La<sub>2</sub>CuO<sub>4</sub> (Cmce) by r2SCAN+U → main component V<sub>zz</sub> of the EFG tensor at La -18.7 ×10²¹ V/m², asymmetry parameter of the electric field gradient at La 0.05, La quadrupolar coupling constant C<sub>Q</sub> (absolute value) 93.1 MHz, maximum lanthanum nuclear quadrupole resonance (NQR) frequency 19.9 MHz, main component V<sub>zz</sub> of the EFG tensor at Cu -12.6 ×10²¹ V/m², asymmetry parameter of the electric field gradient at Cu 0.08
CdO (P63/m) by HSE → theoretical electronic band gap 1.48 eV; vs measured: CdO (phase not stated): band gap = 0.84 eV (indirect)